Simulation summary

crystal; system; functional; remark; result
the aqueous cleavage of the Mo-O bond of MoO2(OH)-OMoO2OH (a cluster model of MoO3) by water; 2 further explicit waters, in pure water, hydrolysis; ωB97M-V/SMD//B3LYP-D4; "this method missed its lab check; the metal has fewer neighbors than in many solids, so may react far more easily than its film; the metal may hold too few waters; ωB97M-V's barriers on metals are below measured ones; forms with a further bridge, which can be much lower, were left out"; "effective activation Gibbs energy at 25 °C (maximum rise above the lowest preceding minimum, reactants included) 37.9 kJ/mol; per-bond log10 TST rate (rate in s⁻¹) in water alone at T = 25 °C 6.1"
Si–O bond cleavage in Si(OSiH3)F2-OSiH3 (a cluster model of SiO2) by HF2⁻ in aqueous solution; 1 further explicit water, etchant at 1 mol/L, a second alternative to the lowest path found, associative path; r2SCAN-D4/SMD//B3LYP-D4; "this method missed its lab check; with so few waters the barrier may be far off"; effective activation Gibbs energy at 25 °C (maximum rise above the lowest preceding minimum, reactants included) 35.5 kJ/mol
aqueous cleavage of the Ge-O bond of Ge(GeH3)3-OGeH3 (a cluster model of germanium's native oxide) by H2O2 (keeping its O-O bond); 3 additional explicit water molecules, 1 M etchant, direct pathway without adduct formation; r2SCAN-D4/SMD//B3LYP-D4; "this method missed its lab check; rough, as its top isn't a saddle"; "effective activation Gibbs energy at 25 °C (maximum rise above the lowest preceding minimum, reactants included) 105.7 kJ/mol; log10 of the reaction rate per bond in 1/s from the Eyring equation at 25 °C with 1 M etchant -5.7"
aqueous oxidation of the Si-Si bond of SiH2-SiH2 in the ring SiH2(SiH2)4 (a cluster model of amorphous silicon) by peracetic acid; concerted oxidation pathway, an alternative to the lowest one located, 3 additional explicit waters, etchant concentration 1 mol/L; LC-ωPBE-D3(BJ)/SMD//B3LYP-D4; this method missed its lab check; effective activation Gibbs energy at 25 °C (maximum rise above the lowest preceding minimum, reactants included) 126.1 kJ/mol
cluster-model (Si10, H-capped, (100)-like) edge SiH(OH)-Si bond under oxidation by H2O2 with NH3 in aqueous solution; 3 more explicit waters, c(etchant) = 1 mol/L, etchant preassembled, oxidation in multiple steps; PBE0-D3(BJ)/SMD//B3LYP-D4; this method missed its lab check; "effective activation Gibbs energy at 25 °C (maximum rise above the lowest preceding minimum, reactants included) 47.7 kJ/mol; log10(k_Eyring/s⁻¹) per bond at 25 °C with 1 mol/L pre-associated etchant 4.4"
breaking of the Si-H bond of SiF3-H by HF2⁻ ions accompanied by NH4⁺ in aqueous solution; associative reaction path, 1 M etchant as a preformed complex, 3 added explicit waters; PBE0-D3(BJ)/SMD//B3LYP-D4; "this method missed its lab check; rough, as its top isn't a saddle"; "effective activation Gibbs energy at 25 °C (maximum rise above the lowest preceding minimum, reactants included) 33.8 kJ/mol; log10(k_Eyring/s⁻¹) per bond at 25 °C with 1 mol/L pre-associated etchant 6.9"
Si–N bond cleavage in SiF3-N(CH3)SiH3 (a cluster model of SiCN) by OH⁻ in aqueous solution; plus 3 explicit H2O, etchant conc. 1 M, proceeding associatively on a path other than the lowest found; LC-ωPBE-D3(BJ)/SMD//B3LYP-D4; "this method missed its lab check; ωB97M-V's Si-N barriers are far below those from measured etch rates"; effective activation Gibbs energy at 25 °C (maximum rise above the lowest preceding minimum, reactants included) 52.0 kJ/mol
aqueous-phase Ge-O bond scission by H3PO4 in the SiGe oxide model cluster Ge(OH)3-OSiH3; +1 explicit H₂O, etchant 1 mol/L, alternative associative pathway (not the lowest-barrier one found); r2SCAN-D4/SMD//B3LYP-D4; this method missed its lab check; effective activation Gibbs energy at 25 °C (maximum rise above the lowest preceding minimum, reactants included) 32.7 kJ/mol